In2Se in P63/mmc by DFT-HSE06 -> electronic density of states near the Fermi level (within about 0.2 eV) 0.245 states/eV per atom
LiMgCoPb in F$\bar{4}$3m, cubic, lattice parameters set to LiMgPtPb values by DFT (LDA) -> electronic density of states near the Fermi level (within about 0.2 eV) 0.850 states/eV per atom, Fermi-surface average of v$_{F}$ 3.422 10⁵ m/s, spin polarization near the Fermi level -42.71 %, highest spin magnetic moment among all atomic sites 0.728 μ_B